Computed values

tetragonal ordered In0.5Al0.5N (I-42d, No. 122), under uniaxial strain of -1.5% in the [001] direction / SevenNet-0 (machine-learned potential) / energy relative to the unstrained cell: 0.987 meV/atom / uniaxial stress, positive in tension: -1.575 GPa